Calculated properties

## tantalum diboride [P6/mmm], bound Cl–vacancy pair, with the vacancy on the Ta site,, Cl next to 10 B and 2 Ta, including the vacancy's formation, Cl taken from Cl2 gas, removed Ta referred to the pure element
r2SCAN results
remark: not checked against measurements; the real crystal is probably full of vacancies, unlike this ideal one
energy of solution ΔE_sol (ZPE not included): 6.90 eV
heat of solution with zero-point correction: 6.94 eV

## AlMo₃ [Pm3̄n], antimony incorporated on the aluminum sublattice
RPBE on r²SCAN geometries results
remark: not checked against measurements
solution energy of Sb relative to bulk Sb and bulk Al: 1.27 eV